Simulation summary

## Br1 I1 Pb1 (P-62m)
DFT (LDA) results
effective mass of electrons: 0.25 m0

## Cd1 Mg3 P3 Rb1 (Pmm2)
DFT (LDA) results
effective mass of electrons: 0.34 m0

## aluminum orthovanadate (Cmcm)
WC results
remark: doubtful
effective mass of electrons: 2.25 m0

## Br2 Cl4 Te1 Tl2 (I4/m)
DFT (r2SCAN) results
effective mass of electrons: 0.78 m0

## Br4 Cl2 Re1 Tl2 (C2/m)
DFT (r2SCAN) results
remark: not the ground state
effective mass of electrons: 1.18 m0

## As1 Cu1 S1 Si1 (R3m)
v2-sregTM results
remark: doubtful: the gap is so narrow that the bands may be inverted
effective mass of electrons: 0.26 m0

## PbCdI4 (C2/m), sheet, 1 layer
r2SCAN+D3(BJ) results
effective mass of electrons: 0.75 m0

## Pb4 S2 Se3 Sn2 Te1 (Amm2)
EV93 results
effective mass of electrons: 1.58 m0